Calculated properties

a 1T-PtSe2-monolayer-supported Ni3 cluster (lowest-energy structure found, unreacted with the surface) was studied in rev-vdW-DF2 (remark: the same calculation in r2SCAN+rVV10 missed its lab check; rests on an intact structure that is metastable against reacting with the surface; the program warned about an electronic state), where its E_b/n relative to isolated gas-phase atoms (positive = bound) equals 3.16 eV.